DFT (PBE) gives the (103) surface of Hf2Pd (I4/mmm) an E_vac − EF of 3.96 eV.

r2SCAN+rVV10 gives Ba3Te4I2 (C2/c, #15) a V/N of 41.7 Å³ per atom.

HSE06 hybrid DFT predicts that the strontium osmium oxide SrOsO5 (P2_12_12_1, #19) has a theoretical direct band gap of 2.95 eV.

r2SCAN meta-GGA gives CsRbNb2N4 (Pbca) a V/N of 20.2 Å³ per atom.

r2SCAN meta-GGA predicts that AcPdP (P-6m2) has a ρ_calc of 8.83 g cm⁻³, an E_hull (compound itself excluded from the hull) of 12 meV atom⁻¹, an atomisation energy per atom of 5.05 eV per atom and an electronic density of states at the Fermi level N(EF) of 0.24 per eV per atom.

r2SCAN+rVV10 predicts that the (111) surface of L12 Pt3Sn (Pm-3m) has an E_vac − EF of 5.27 eV.

r2SCAN meta-GGA gives Hf4IrTl (P4/mmm) a magnetic moment of 0.00 μB per atom.

r2SCAN meta-GGA gives BiSbBr4Cl2 (C2, #5) a high-frequency relative permittivity of 4.43.